DFT results

## RuTi in Pm-3m, Zr migration by the vacancy mechanism, on Ti's site, paired with a vacancy of Ti
PBEsol on r²SCAN geometries results
remark: not checked against measurements; an upper bound; activation energies built on it missed their lab check
activation energy for migration in three dimensions: 2.64 eV
maximum saddle-point energy of the dopant-moving jumps, with the lowest dopant–vacancy pair as zero: 2.47 eV

## cubic Ni3Si in Pm-3m, #221, vacancy-mediated hafnium diffusion, starting from Hf on Ni's site and a vacancy of Ni, whose lowest pair has Hf moved to Si's site
optB86b-vdW on r²SCAN geometries results
remark: not checked against measurements; an upper bound; activation energies built on it missed their lab check
activation energy for migration in three dimensions: 1.14 eV
maximum saddle-point energy of the dopant-moving jumps, with the lowest dopant–vacancy pair as zero: 0.13 eV